Task: estimate the PBEsol+SOC result for the (0001) surface of VPd3 (space group P63/mmc) (4.4 Å film) (remark: doubtful).
Answer: vacuum work function 5.13 eV

Q: What does optB88-vdW give for La3InO (space group R-3m)?
A: The density of states within about 0.4 eV of the Fermi energy is 0.733 states/eV per atom.